Computed values

Formula; Symmetry; System; Method; Remark; Result
a Si vacancy near the interface of SiO2 on 4H-SiC(11-20); -; 0.7 Å into the 4H-SiC from interface 1, at a site bonded to 3 C + 1 O, Fermi level at the VBM of 4H-SiC, against Si; HSE; "one site in one model; the defect moves or rebonds away from this site; includes a wider rearrangement of the stack; not checked against measurements"; "formation energy (charge +2) 1.11 eV; formation energy (charge +1) 2.54 eV; formation energy (charge 0) 5.62 eV"
P on Ta's site in amorphous Ir45Ta55; -; mean over sites; RPBE on r²SCAN geometries; "not checked against measurements; a learned potential made the glass; some hops end in hardly any well; only 2 sites gave a value; sites were chosen for an easy hop of the host's atom"; barrier to hop into a neighbouring Ta vacancy 0.65 eV
atomic H adsorbed on Al-terminated RuAl(100) precovered with 11.2 H per nm²; -; periodic surface cell of 1.61 square nanometres; rev-vdW-DF2; -; shortest bond from adsorbate H to surface Al 1.59 Å
O incorporated interstitially just under the mixed Ni–Si termination of NiSi(010); -; lattice parameters b < a < c, adsorbed O at 5.2 atoms/nm² (3 per cell), the weakest-bound one placed in its lowest-energy site 2.15 to 4.3 Å deep, others left on the surface; rev-vdW-DF2; "this method missed its lab check on pure metals; metastable, as a structure with a displaced host atom lies lower"; energy relative to O on the surface 3.07 eV
wurtzite ZnO(10-10) face after fluorination to 11.9 F atoms per nm²; -; "surface Zn atom (bonded to O and 2 F, and to 2 F of the adsorbate; 2.7 Å below the adsorbate-free surface's top heavy atom) beside reacted NF3 (split into NO (with O from the slab, with no bond to the surface) and 3 × F (on Zn)), adsorbate coverage of 0.75 per nm²"; PBEsol ΔSCF on r²SCAN+rVV10 geometries; "its lab check passed, but had no case like this; the surface is metastable, as it has a lower form; its calibration, in a metal, may not carry over; other products may be lower"; core-level Zn 2p3/2 binding energy (from the vacuum level of the adsorbate-free surface, calibrated to one measured line) 1028.40 eV
zirconium trialuminide; I4/mmm, no. 139; suspended 0.56 nm diameter [110]-oriented nanowire, Strukturbericht D0₂₃, 8 atoms per translational repeat, stoichiometry Al6Zr2; PBEsol on rescaled r²SCAN geometries; "not checked against measurements; partly reconstructed from the ideal cut"; "excess energy over the bulk crystal (0 K) 1.422 eV/atom; excess energy per nominal surface area (0 K) 1.85 J/m²"
product complex of the gas-phase protolysis Rh(EtCp)(CO)2 + CH3CH2OH → Rh(CH3CH2O)(CO)2 + EtCpH; -; "singlet; EtCpH: 1-ethylcyclopentadiene"; PW6B95-D3(BJ)//ωB97X-D3(BJ); not checked against measurements; enthalpy at 298 K relative to the separated reactants 78.1 kJ/mol
Si_2O≡Si• dangling bond with added CH3, near the HfO2/Si(001) interface; -; 0.5 Å deep in Si, interface 1, top HfO2/Si(001) interface; r²SCAN; "one site in one model; the site was built around H, so may be tight; a lower structure may be missing; not checked against measurements"; "binding energy (positive if bound) relative to a free CH3 radical (charge 0 before and after) 2.82 eV; binding energy (positive if bound) relative to a free CH3 radical (Fermi level at the VBM of Si) 2.82 eV; binding energy (positive if bound) relative to a free CH3 radical (Fermi level at mid-gap of Si) 2.82 eV; binding energy (positive if bound) relative to a free CH3 radical (Fermi level at the CBM of Si) 2.82 eV"
reaction of adsorbed RuCl2(CO)3 with adsorbed Si(CH3)3 to form adsorbed RuCl(CO)3 and SiCl(CH3)3 on Ru(0001); -; -; harmonic transition-state theory on RPBE//rev-vdW-DF2; "a ligand is bound by another atom than usual; an earlier saddle may be higher"; log10 of the backward rate constant in s⁻¹ (300 °C, per site at unit coverages) -2.3
Ga on Al's site near the interface of amorphous Al2O3 on amorphous InGa3Zn2O8; -; 4.8 Å into the amorphous Al2O3 from interface 2, at a site bonded to 5 O, Fermi level at the VBM of amorphous InGa3Zn2O8, against α-Ga and fcc Al; HSE; "one site in one model; a hybrid's energy for a metal is a doubtful reference; not checked against measurements"; formation energy (charge 0) 2.81 eV
InGaZnO4 in a low-density amorphous state at 4.75 g/cm³; -; "O atom (bonded to 2 In, 1 Ga and 1 Zn; 2.93 Å from the defect) at an O vacancy with one H 3.0 Å away (charge -1; as H on metal; the missing O was bonded to 2 In and 1 Zn; the metals nearest to the vacant site are In at 1.4 Å, In at 2.4 Å, Zn at 2.6 Å, Ga at 3.1 Å and In at 3.7 Å)"; r²SCAN; "such values missed their lab check; a learned potential made the glass; metals trap two of the electrons, and in HSE06 such forms are almost never as stable as charge +1"; "quadrupole coupling C_Q of ¹⁷O 3.25 MHz; field-gradient asymmetry η 0.65"
magnesium aluminate spinel; -; zinc dopant on a magnesium site (ZnMg), dopant-favourable growth limit, (Δμ_Zn, Δμ_Mg) = (0, -2.5) eV with respect to the elements; r²SCAN with HSE06 band edges; not checked against measurements; "formation energy with Fermi level at valence band top (charge 0) -0.02 eV; formation energy with Fermi level in mid gap -0.02 eV"
reaction CoCp2* → Co(cyclo[CCHCHCHCH])(Cp)* + H* on Co/Si-terminated CoSi(100) precovered with 2.6 N(CH3)2 per nm²; -; periodic surface cell of 1.56 square nanometres; r²SCAN+rVV10//rev-vdW-DF2; "the same calculation in rev-vdW-DF2 missed its lab check on clean surfaces' barriers; the energy of spin polarization is rev-vdW-DF2's; the slab's lower magnetic state isn't used"; activation barrier from the adsorbed reactant 0.24 eV
anatase titanium dioxide; I41/amd, no. 141; nickel dopant on a titanium site (NiTi), charge +2, spin 1, about C2 symmetry, nucleus: O with 3 Ti at 1.91 to 2.00 Å, 2.72 Å from the atom with the most spin, mean of 2 alike; DD-PBE0 on HSE06 geometries; a lower, rearranged state exists; "isotropic ¹⁷O hyperfine coupling a -3.65 MHz; axial ¹⁷O hyperfine coupling b (A∥ = a + 2b) -3.60 MHz; quadrupole coupling eQVzz/h of ¹⁷O -1.14 MHz; net spin on the atom (in its Voronoi cell) 0.041 electrons"
amorphous InGaO_x (In/Ga = 1/2); -; "Ga atom (bonded to 4 O; 2.59 Å from the defect) at interstitial H (charge -1; as a hydroxyl; nearest metals Ga at 2.5 Å, Ga at 2.6 Å, In at 2.7 Å, In at 3.2 Å and Ga at 3.2 Å)"; r²SCAN; "such values missed their lab check; a learned potential made the glass; metals trap two of the electrons, and in HSE06 such forms are almost never as stable as charge +1"; "quadrupole coupling C_Q of ⁷¹Ga 17.1 MHz; field-gradient asymmetry η 0.12"
bare GaAs(110) surface; -; neutral Bi atom on As's site, 1.35 nm² simulation cell; r²SCAN+rVV10; this method missed its lab check; "segregation energy from the sixth atomic layer to the top atomic layer (negative if favourable) -0.83 eV; segregation energy from the sixth atomic layer to the second atomic layer (negative if favourable) -0.14 eV; segregation energy from the sixth atomic layer to the third atomic layer (negative if favourable) -0.12 eV; segregation energy from the sixth atomic layer to the fourth atomic layer (negative if favourable) -0.03 eV"
clean Si(001)-2×1; -; gain peak (mostly the Si-H stretch of SiH bonded to three Si) in the infrared difference spectrum (after less before, reacting groups only, field normal to the surface, 20 cm-1 line width) of the step SnH4(g) → SnH3* + H* (at neighbouring atoms of two dimers in one row (bare Si and bare Ge)), 2.4 nm² cell; r²SCAN+rVV10; the product may have lower forms; harmonic wavenumber 2166 cm-1
zinc-blende GaP; F-43m; interstitial Ga, net spin 0 μB at charge +3 and 1 μB at charge +2; HSE; such values missed their lab check; "relaxation energy (charge +3, from the geometry of charge +2) 0.14 eV; Huang Rhys factor (charge +3, from the geometry of charge +2) 4.4; effective phonon energy (charge +3, along the +3/+2 configuration coordinate) 30 meV; relaxation energy (charge +2, from the geometry of charge +3) 0.14 eV; Huang Rhys factor (charge +2, from the geometry of charge +3) 4.1; effective phonon energy (charge +2, along the +3/+2 configuration coordinate) 31 meV"
5.3 nm⁻² HF adsorbed on β-Si3N4(0001) with 6.0 nm⁻² NH2 and 6.0 nm⁻² NH; -; in-plane supercell area: 1.50 nm2; r²SCAN+rVV10; from a provisional projection; "mean F-Si ICOHP (added F bonded to 1 Si) -8.60 eV; mean F-Si bond order ICOBI (added F bonded to 1 Si) 0.63"
the gas-phase protolysis Cu(P(CH3)3)(acac) + HCl → Cu(P(CH3)3)Cl + Hacac; -; Hacac: acetylacetone (enol), acac: acetylacetonate; transition-state theory with Eckart tunneling on PBE0-D3(BJ)//ωB97X-D3(BJ); "the same calculation in ωB97M-V missed its lab check on rates; overstated, as the saddle lies below the reactants"; "log10 of the rate constant in cm³ molecule⁻¹ s⁻¹ (100 °C, high-pressure limit) -9.7; log10 of the rate constant in cm³ molecule⁻¹ s⁻¹ (200 °C, high-pressure limit) -10.5; log10 of the rate constant in cm³ molecule⁻¹ s⁻¹ (300 °C, high-pressure limit) -11.1; log10 of the rate constant in cm³ molecule⁻¹ s⁻¹ (400 °C, high-pressure limit) -11.5"
hexagonal gallium nitride; -; iron–lithium defect pair (FeGa–LiGa), charge +1, spin 3, about Cs symmetry, nucleus: Ga with 4 N at 1.93 to 1.96 Å, 3.2 Å from the atom with the most spin, mean of 2 alike, the lower in isotropic coupling's size of 2 such; r²SCAN on HSE06 geometries; may be spin-contaminated; "quadrupole coupling eQVzz/h of ⁶⁹Ga 11.7 MHz; net spin on the atom (in its Voronoi cell) 0.005 electrons"
Ce-substituted cubic SrTiO3 (Pm-3m) ([Ce] = 1.0×10²¹ cm⁻³, 6.25% of Ti sites); -; neutral dopants arranged periodically, fixed undoped r2SCAN cell, without spin-orbit interaction; HSE06 on r²SCAN geometries; "not checked against measurements; forms that distort the whole host were lower"; "mean energy of the Ce f level in the conduction band (above the valence band edge) 5.09 eV; bottom of the Ce f level in the conduction band (above the valence band edge) 4.58 eV; top of the Ce f level in the conduction band (above the valence band edge) 5.71 eV; filling of the Ce f level in the conduction band 0.0 %; share on Ce of the Ce f level in the conduction band 67 %"
gaseous Zr(NCO)(OMe)3; -; name: (isocyanato)trimethoxozirconium; G0W0@ωB97X-D3(BJ)//ωB97X-D3(BJ); not checked against measurements; "binding energy of occupied level 13 (counted from the highest, with levels of like energy grouped) 30.2 eV; binding energy of occupied level 14 (counted from the highest, with levels of like energy grouped) 32.9 eV; binding energy of occupied level 15 (counted from the highest, with levels of like energy grouped) 37.7 eV"
Al; Fm-3m; Ru-Ru pair (Ru on Al's site), 108-site supercell, 4.83 Å apart, on lattice sites 4.88 Å apart, sharing 2 host neighbours; RPBE on rescaled r²SCAN geometries; "the same calculation in r2SCAN missed its lab check on indium's pairs in Cu and Ag; the interaction reaches far, so further shells and periodic images may matter; may not be converged with the k-mesh"; binding energy (positive if they attract) 0.072 eV